Calculated properties

rev-vdW-DF2 gives SiH3 on Si-terminated tetragonal MoSi2(112) with 16.9 preadsorbed F atoms per nm² (1.24 nm² cell) (remark: this method missed its lab check on clean surfaces; the surface itself rearranges; the layer rearranges into a higher form than its reference, and a lower one may exist; the layer has a lower arrangement that the search missed; may include a further rebuilding of the surface) a ΔE_form (ref. SiH4(g) and H2(g)) of 0.43 eV and a ΔΔE_ads vs. clean surface (positive = weaker binding) of 1.21 eV.

optB86b-vdW on r2SCAN geometries gives a neutral Zr vacancy in ZrSi2 (Cmcm) (rich limits set by the pure elements or spontaneous vacancies, ignoring other compounds) (remark: not checked against measurements) a formation energy under Zr-rich conditions of 3.44 eV and a formation energy under Si-rich conditions of 1.43 eV.

r2SCAN meta-GGA gives the V_Al[0] defect in OsAl (#221) (rich limits set by the pure elements or spontaneous vacancies, ignoring other compounds) (remark: not checked against measurements; the vacancy reconstructs) a formation energy under Os-rich conditions of 2.20 eV and a formation energy under Al-rich conditions of 3.09 eV.

RPBE//rev-vdW-DF2 predicts that SiH3SiH2 on Mo3Si(110) with Si termination and an I precoverage of 5.9 per nm² (1.35 nm² cell) (remark: the same calculation in rev-vdW-DF2 missed its lab check on clean surfaces) has a ΔE_form (ref. SiH4(g) and H2(g)) of 1.04 eV.

RPBE//rev-vdW-DF2 gives CH2C(CH)N adsorbed on Al/Cu-terminated η2-CuAl(001) (axes b < c < a) (remark: the same calculation in rev-vdW-DF2 missed its lab check; the surface itself rearranges) a formation energy relative to CH4(g), NH3(g) and H2(g) of 4.80 eV.

RPBE//rev-vdW-DF2 predicts that SiH3SiH2 adsorbed on Si-terminated NbSi2(10-12) precovered with 6.5 Br per nm² (1.53 nm² cell) (remark: the same calculation in rev-vdW-DF2 missed its lab check on clean surfaces; the surface itself rearranges; the layer rearranges into a higher form than its reference, and a lower one may exist; an adsorbed state may be short-lived) has a ΔE_form (ref. SiH4(g) and H2(g)) of 0.63 eV.

HISS predicts that an O vacancy near the a-Al2O3/c-In2O3(001) (bixbyite) interface (4.8 Å into the bixbyite In2O3 from interface 2, at a site bonded to 4 In, Fermi level at the VBM of bixbyite In2O3, against O2 molecules) (remark: one site in one model; not checked against measurements) has a formation energy of the 0 charge state of 4.37 eV.

optB88-vdW//rev-vdW-DF2 predicts that CH2 on CoSi2(111) with Si termination and an N precoverage of 5.4 per nm² (1.12 nm² cell) (remark: the same calculation in rev-vdW-DF2 missed its lab check on clean surfaces; the surface itself rearranges; the layer rearranges into a lower form than its reference; may include a further rebuilding of the surface; the layer is metastable) has a ΔE_form (ref. CH4(g) and H2(g)) of 0.80 eV and a ΔΔE_ads vs. clean surface (positive = weaker binding) of -0.01 eV.

HSE06 hybrid DFT gives O_i in the interface region of Al2O3 on As-terminated In0.5Ga0.5As(001) (0.4 Å into the In0.5Ga0.5As from interface 1, the upper As-terminated (001) face of In0.5Ga0.5As against Al2O3, bonded to 3 Al at charge 0, bonded to 3 Al at charge -2, Fermi level at the VBM of In0.5Ga0.5As, against O2 molecules) (remark: one site in one model; the defect moves or rebonds away from this site; its depth differs with its charge; not checked against measurements) a formation energy of the -1 charge state of -3.64 eV and a formation energy of the -2 charge state of -3.14 eV.

HISS gives the O interstitial near the interfaces of a ZrO2/SiO2/Si(001) gate stack (1.5 Å into the amorphous SiO2 from interface 3, the second interface of SiO2 with ZrO2, bonded to 1 O + 1 Si at charge 0, bonded to 2 Si at charge -2, Fermi level at the VBM of Si, against O2 molecules) (remark: one site in one model; not converged with the cell's size; not checked against measurements) a formation energy of the -1 charge state of 0.96 eV and a formation energy of the -2 charge state of -0.30 eV.

rev-vdW-DF2 predicts that Ru(CO)2 adsorbed on Al-terminated RuAl(100) precovered with 16.7 O per nm² (1.07 nm² cell) (remark: this method missed its lab check on clean surfaces; the surface itself rearranges; the layer rearranges into a lower form than its reference; the layer has a lower arrangement that the search missed) has a formation energy referenced to solid Ru and gas-phase CH4, H2O and H2 of 3.60 eV.

RPBE//rev-vdW-DF2 predicts that cyclic C(CHCH3)CH(O)CHCHCH adsorbed on the Rh(100) surface (remark: the same calculation in rev-vdW-DF2 missed its lab check) has a formation energy relative to CH4(g), H2O(g) and H2(g) of 8.58 eV.

optB88-vdW//rev-vdW-DF2 predicts that Ir(CF3C(O)CC(CF3)O)(ads) on Ir(100) (remark: the same calculation in rev-vdW-DF2 missed its lab check) has a formation energy w.r.t. Ir(s) + H2O(g) + CH4(g) + HF(g) + H2(g) of 8.80 eV.

HISS gives substitutional N on an O site near the amorphous Al2O3/amorphous InGa3Zn2O8 interface (1.1 Å into the amorphous InGa3Zn2O8 from interface 1, at a site bonded to 2 Ga + 1 In, Fermi level at the VBM of amorphous InGa3Zn2O8, against N2 molecules and O2 molecules) (remark: one site in one model; includes a wider rearrangement of the stack; not converged with the cell's size; an unsure charge correction; its depth differs with its charge; not checked against measurements) a formation energy of the +4 charge state of -6.13 eV.

RPBE//rev-vdW-DF2 gives CHCHCH adsorbed on the TiSi2 (131) facet terminated by silicon and titanium (C54 structure, a axis shortest, c axis longest) (remark: the same calculation in rev-vdW-DF2 missed its lab check) a ΔE_form (ref. CH4(g) and H2(g)) of 3.51 eV.

HSE06 hybrid DFT gives an interstitial H defect in the near-interface region of a SiO2/4H-SiC(1-100) stack (1.8 Å into the 4H-SiC from interface 2, bonded to 1 Si at charge +1, bonded to 1 Si at charge -1, Fermi level at the VBM of 4H-SiC, against H2 molecules) (remark: one site in one model; the defect moves or rebonds away from this site; not checked against measurements) a formation energy of the +1 charge state of 0.36 eV.

rev-vdW-DF2 predicts that SiBrI2 adsorbed on the Si-terminated HfSi(210) surface (b < c < a) (remark: this method missed its lab check; some starts fell apart, so it may be short-lived) has a formation energy with HBr(g), SiH4(g), HI(g) and H2(g) as reference species of -4.66 eV.

r2SCAN+rVV10//rev-vdW-DF2 gives AlCl3I adsorbate on Al/Cu-terminated θ-phase CuAl2(101) (remark: the same calculation in rev-vdW-DF2 missed its lab check; some starts fell apart, so it may be short-lived) a formation energy referenced to solid Al and gas-phase HCl, HI and H2 of -5.91 eV.

HISS predicts that V_P near the interface of an Al2O3 layer on the In-terminated InP(001) surface (1.9 Å into the InP from interface 2, the lower cation-terminated (001) face of InP against Al2O3, at a site bonded to 4 In, Fermi level at the VBM of InP, against black P) (remark: one site in one model; the defect moves or rebonds away from this site; includes a wider rearrangement of the stack; not checked against measurements) has a formation energy of the +3 charge state of -2.22 eV, a formation energy of the +2 charge state of -0.91 eV and a formation energy of the +1 charge state of 0.38 eV.

HISS gives near-interfacial oxygen vacancy in the GeO2/Ge(111) system (2.3 Å into the amorphous GeO2 from interface 1, at a site bonded to 2 Ge, Fermi level at the VBM of Ge, against O2 molecules) (remark: one site in one model; the carrier is trapped on other atoms nearby; not checked against measurements) a formation energy of the -2 charge state of 6.40 eV.

HSE06 hybrid DFT predicts that H_i in the interface region of Al2O3 on As-terminated GaAs(001) (3.5 Å into the amorphous Al2O3 from interface 2, the lower As-terminated (001) face of GaAs against Al2O3, bonded to 1 O at charge +1, bonded to 1 Al at charge -1, Fermi level at the VBM of GaAs, against H2 molecules) (remark: one site in one model; its depth differs with its charge; not checked against measurements) has a formation energy of the -1 charge state of 1.24 eV.

r2SCAN meta-GGA gives interstitial H near the interface of HfO2 on In-terminated InAs(001) (6.2 Å into the InAs from interface 1, the upper cation-terminated (001) face of InAs against HfO2, bonded to 1 As at charge +1, bonded to 1 In at charge -1, Fermi level at the VBM of InAs, against H2 molecules) (remark: one site in one model; its depth differs with its charge; not checked against measurements) a formation energy of the -1 charge state of 1.94 eV.

HISS gives interstitial O in amorphous InGaZnO4 (cooled at 3 K/ps) (at a site where it rests at charge 0 as a peroxide ion, with O bonded to In at 2.19 Å, In at 2.22 Å, Zn at 2.26 Å, and O bonded to Ga at 2.10 Å, Zn at 2.11 Å, Fermi level at the conduction band minimum, against ½O2) (remark: a learned potential made the glass; not checked against measurements, and a related check on crystals missed; a single hole may be bound too weakly; one site in one model) an energy required to form the defect in charge state -1 of -0.44 eV.

HSE06 hybrid DFT gives self-trapped holes (a peroxide at charge +2) in amorphous In-Ga-Zn oxide (In:Ga:Zn = 2:3:1) (on atoms within a few Å of an O site at the top of the valence band, originally bonded to Ga at 1.90 Å, Zn at 1.96 Å, In at 2.09 Å, Fermi level at the conduction band minimum, against the perfect film) (remark: a learned potential made the glass; not checked against measurements, and a related check on crystals missed; one site in one model) an energy required to form the defect in charge state +2 of 3.14 eV.

HSE06 (relaxed in HSE06) predicts that O interstitial in an amorphous In-Zn mixed oxide (In:Zn = 1:3 by moles of metal) (at a site where it rests at charge 0 as a peroxide ion, with O bonded to Zn at 2.01 Å, Zn at 2.09 Å, In at 2.21 Å, and O bonded to Zn at 1.97 Å, In at 2.15 Å, Fermi level at the conduction band minimum, against ½O2) (remark: a learned potential made the glass; not checked against measurements, and a related check on crystals missed; one site in one model) has an energy required to form the defect in charge state 0 of 0.72 eV, an energy required to form the defect in charge state -1 of 0.74 eV and an energy required to form the defect in charge state -2 of -0.22 eV.

optB88-vdW//rev-vdW-DF2 gives CHCCC* on ScSi(010) (Sc/Si termination, cell with c < a < b) (remark: the same calculation in rev-vdW-DF2 missed its lab check) a ΔE_form (ref. CH4(g) and H2(g)) of 6.08 eV.

RPBE//rev-vdW-DF2 predicts that SiH2CH3 adsorbed on Ru/Si-terminated CsCl-type RuSi(110) precovered with 16.5 Ru per nm² (0.97 nm² cell) (remark: the same calculation in rev-vdW-DF2 missed its lab check on clean surfaces; the program warned about an electronic state) has a formation energy relative to CH4(g), SiH4(g) and H2(g) of -1.29 eV and a ΔΔE_ads vs. clean surface (positive = weaker binding) of -0.86 eV.

HISS gives substitutional Si on an Ga site near the amorphous Al2O3/amorphous InGaZnO4 interface (0.3 Å into the amorphous InGaZnO4 from interface 2, at a site bonded to 5 O, Fermi level at the VBM of amorphous InGaZnO4, against Si and α-Ga) (remark: one site in one model; a hybrid's energy for a metal is a doubtful reference; not checked against measurements) a formation energy of the +1 charge state of -5.55 eV.

HSE06 hybrid DFT gives the O interstitial near the interfaces of a HfO2/SiO2/Si(001) gate stack (2.7 Å into the amorphous SiO2 from interface 2, the first interface of SiO2 with HfO2, bonded to 2 Si at charge -1, bonded to 2 Si at charge -2, Fermi level at the VBM of Si, against O2 molecules) (remark: one site in one model; its rebonding leaves an atom further out short of a bond; not converged with the cell's size; not checked against measurements) a formation energy of the -1 charge state of -2.73 eV and a formation energy of the -2 charge state of -1.85 eV.

r2SCAN meta-GGA predicts that substitutional Sn on an Zn site near the amorphous Al2O3/amorphous InGaZn4O7 interface (1.4 Å into the amorphous InGaZn4O7 from interface 2, at a site bonded to 4 O, Fermi level at the VBM of amorphous InGaZn4O7, against grey Sn and hcp Zn) (remark: one site in one model; includes a wider rearrangement of the stack; not converged with the cell's size; not checked against measurements) has a formation energy of the +2 charge state of -1.31 eV.

RPBE//rev-vdW-DF2 predicts that H adatom on Si-terminated IrSi(011) (axes b < a < c) at an P precoverage of 10.2 nm⁻² (1.57 nm² cell) (remark: the same calculation in rev-vdW-DF2 missed its lab check on clean surfaces; the surface itself rearranges) has a ΔEf (vs. H2(g)) of 0.00 eV and a ΔΔE_ads vs. clean surface (positive = weaker binding) of 0.23 eV.

RPBE//rev-vdW-DF2 gives Ni(Me-amd) adsorbed on Ni/Si-terminated NiSi(010) (axes b < a < c) (Me-amd: N,N'-dimethylacetamidinate) (remark: the same calculation in rev-vdW-DF2 missed its lab check) a formation energy referenced to solid Ni and gas-phase CH4, NH3 and H2 of 4.08 eV.